Task: estimate the r²SCAN result for melt-quenched amorphous CoFeP (atomic ratio Co:Fe:P = 52:28:20) (remark: a learned potential made the glass).
Answer: density 7.744 g/cm³, mean coordination 12.1, mean bond length 2.517 Å and formation energy -0.127 eV/atom